crystal & symmetry & system & functional & remark & result \\
\hline
Cu$_2$ZnSiSe$_2$S$_2$ & Fmm2 & CB electrons & HSE06 + SOC & - & Seebeck coefficient (1e+18 cm⁻³ doping, 900 K) -460 μV/K; Seebeck coefficient (1e+19 cm⁻³ doping, 900 K) -271 μV/K; Seebeck coefficient (1e+20 cm⁻³ doping, 900 K) -146 μV/K \\
CaIn$_2$SnO$_6$ (calcium indium tin oxide) & R3 & - & r²SCAN & - & peak electromechanical coupling k² of the shear thickness mode 1.2 %; largest thin-film piezoelectric coefficient e$_{31}$,f 0.44 C m⁻²; largest piezoelectric energy harvesting (PEH) figure of merit 2.0 GPa \\
Co$_3$O$_4$ (cobalt oxide) & Fd-3m & temperature: 300 K & r2SCAN+U & - & median free path ℓ of the phonons that carry heat 190 nm; median speed of heat-carrying phonons 4.0 km/s; thermal-conductivity-weighted median phonon lifetime 46 ps \\
Rb$_6$OBr$_4$ & R-3c & - & r2SCAN and r2SCAN+rVV10 & - & max. polar LO freq. 291 cm-1 \\
Hf-Mn-Zn compound Hf$_5$MnZn$_4$ & P4/mmm & - & PBEsol + SOC & - & bulk resistivity at room temperature 41.0 μΩ-cm \\
YRhB$_4$ (yttrium rhodium boride) & Pbam & - & GGA-PBEsol & - & superconducting critical temperature T$_c$ at μ* = 0.10 2.0 K; superconducting critical temperature T$_c$ at μ* = 0.16 0.29 K \\
Ag6MgF8 & R-3 & - & r²SCAN & - & average vibrational frequency of the silver atoms 85 cm-1; average vibrational frequency of the magnesium atoms 348 cm-1; average vibrational frequency of the fluorine atoms 231 cm-1 \\
ZnInMoO4 & Imma & at 600 K & r2SCAN+U & - & frequency at 50% cumulative lattice thermal conductivity for 100 nm grains 74 cm-1; frequency at 90% cumulative lattice thermal conductivity for 100 nm grains 180 cm-1 \\
CdZnTeSe & R3m & temperature: 300 K & r2SCAN+rVV10 & - & 50% thermal conductivity accumulation frequency 31 cm-1; 90% thermal conductivity accumulation frequency 72 cm-1 \\
Ca$_5$Mo$_2$N$_7$ (calcium molybdenum nitride) & P-1 & valence-band holes & HSE06 + SOC & - & Seebeck coefficient (1e+18 cm⁻³ doping, 900 K) 714 μV/K; Seebeck coefficient (1e+19 cm⁻³ doping, 900 K) 516 μV/K; Seebeck coefficient (1e+20 cm⁻³ doping, 900 K) 316 μV/K; Seebeck coefficient (1e+21 cm⁻³ doping, 900 K) 100 μV/K \\
Hf-Pt-In-Bi compound Hf$_2$Pt$_2$InBi & I-42d & temperature: 600 K & r²SCAN & - & κ$_L$ along a 4.3 W m⁻¹ K⁻¹; b-axis lattice thermal conductivity 4.3 W m⁻¹ K⁻¹; κ$_L$,c 4.0 W m⁻¹ K⁻¹ \\
Sr2TbRuO6 & P21/c & - & r²SCAN & 4f levels left out & theoretical bandgap energy 1.12 eV \\
Ba$_2$CaCuGa$_2$F$_{14}$ & C2/c & - & r²SCAN & - & mean force-constant self-term for Ba 89 N/m; mean force-constant self-term for Ca 141 N/m; mean force-constant self-term for Cu 241 N/m; mean force-constant self-term for Ga 383 N/m; mean force-constant self-term for F 118 N/m \\
SrCuCoF$_6$ (strontium copper cobalt fluoride) & C2 & - & r2SCAN+U & has imaginary modes & minimum phonon frequency (negative if imaginary) -26 cm-1; frequency of the highest phonon mode 514 cm-1; maximum longitudinal phonon frequency at the Gamma point 514 cm-1 \\
perovskite TbCrO$_3$ & - & - & r2SCAN+U & - & nearest-neighbour Cr–O distance 1.98 Å; nearest-neighbour Tb–O distance 2.25 Å \\
Pb$_9$TiO$_{11}$ (lead titanium oxide) & P4 & valence-band holes & r2SCAN + SOC & - & Seebeck coefficient (1e+18 cm⁻³ doping, 300 K) 623 μV/K; Seebeck coefficient (1e+19 cm⁻³ doping, 300 K) 425 μV/K; Seebeck coefficient (1e+20 cm⁻³ doping, 300 K) 232 μV/K; Seebeck coefficient (1e+21 cm⁻³ doping, 300 K) 63 μV/K \\